Formula, Symmetry, Case, Method, Conduction band minimum below the vacuum level [eV]
(010)-oriented Pb2Sn2SeTe3 surface, No. 12, d_slab = 8.9 Å, HSE, 3.7
KTiPSe5, C2/m, "(110) surface, 13.5 Å film", HSE, 4.3
(010)-oriented Ga5NPAs3 surface, No. 8, d_slab = 7.6 Å, HSE, 3.6
(11-20)-oriented GaBNP surface, No. 156, d_slab = 6.4 Å, r²SCAN, 3.7